{"compound": "amorphous InGaZnO4", "system": "O atom (bonded to 1 In and 3 Zn; to 1 In and 2 Zn without the defect; 3.10 Å from the defect) at an O vacancy (charge +2; the missing O was bonded to 1 In and 2 Ga; nearest metals In at 2.1 Å, Ga at 2.6 Å, Ga at 2.7 Å, Ga at 2.8 Å and Zn at 3.0 Å)", "method": "r²SCAN", "remark": "such values missed their lab check; a learned potential made the glass; includes a lasting rearrangement of the glass", "quadrupole coupling C_Q of ¹⁷O [MHz]": -3.86, "field-gradient asymmetry η": 0.73}